[rev-vdW-DF2] Zr2SnPtSe4Te4 [No. 8] (remark: doubtful: it includes the strain energy of another functional's geometry): mixing energy relative to ZrPtSe2Te2 and ZrSnSe2Te2 in the Pm structure = 14.78 meV/atom